Simulation summary

CdSnPAs (I212121), -1% biaxial strain in the (100) plane
functional: r²SCAN+D3(BJ)-ATM
energy relative to the unstrained structure: 1.342 meV/atom
average in-plane normal stress (+ tensile, − compressive): -0.817 GPa

YZr2N3 (P-3m1)
functional: DFT (r2SCAN)
lowest Γ-point phonon frequency excluding acoustic modes (imaginary reported as negative): 138.9 cm⁻¹

AgIn2AsS2 (I-4m2)
functional: SOGGA11
C13: 30.79 GPa
C33: 54.35 GPa
C44: 23.03 GPa
Poisson's ratio (Voigt–Reuss–Hill average): 0.304
polycrystalline longitudinal sound velocity: 3.658 km s⁻¹
S-wave velocity of the polycrystalline material: 1.940 km s⁻¹

YHBrI (P63mc), at 1 GPa
functional: HSE06+D3
remark: without LO-TO splitting
highest Γ-point phonon frequency: 1053 cm⁻¹

ordered Ge0.1Si0.9 (Imm2)
functional: hybrid DFT (HSE06)
remark: doubtful: it includes the strain energy of another functional's geometry
formation energy per atom: 0.0 eV/atom

Mo3RuCN (C2)
functional: SOGGA
average DOS within approximately ±0.4 eV of the Fermi level: 0.635 states/eV per atom

RbCaH2F (P4/mmm), +0.8% uniaxial strain along [100]
functional: DFT (r2SCAN)
energy relative to the unstrained structure: 0.195 meV/atom
uniaxial stress (tension positive): 0.430 GPa

ZrSn3S7Se (P3m1)
functional: r²SCAN+rVV10
lowest Γ-point phonon frequency excluding acoustic modes (imaginary reported as negative): 18.15 cm⁻¹

PdSnF6 (R-3)
functional: rSCAN
remark: doubtful: it includes the strain energy of another functional's geometry
formation energy per atom: -2.1 eV/atom

Bi4S4Br2ICl (Fmm2)
functional: rVV10
remark: doubtful: it relaxed to a cell whose proportions differ from the given one's by over 8%
orientationally averaged effective hole mass (harmonic average): 0.723 mₑ
highest Γ-point phonon frequency of the simulation cell: 264.7 cm⁻¹
energy relative to the composition-weighted average of Bi2S2BrI and Bi2S2BrCl in their Pmm2 forms: 6.803 meV/atom

LiGaSTe (I2_12_12_1)
functional: DFT (r2SCAN)
static relative permittivity: 9

CsRbK2Cd4As4 (C2/m), +2.4% uniaxial deformation along [001]
functional: BEEF-vdW
volume: 35 Å3/atom